formula	space group	theory	ratio of bulk to shear moduli (K/G)	longitudinal elastic wave velocity (vl) [km/s]	vt [km/s]	mean sound speed [km/s]	TD [K]	κph,min [W/(m·K)]
trigonal Ca1 O6 Rh1 Sb1	P-31c	r2SCAN	2.55	5.75	2.92	3.27	414	1.2
orthorhombic Cs2 Li2 Te4 Ti1	C222	r²SCAN+rVV10	1.62	2.62	1.52	1.69	153	0.29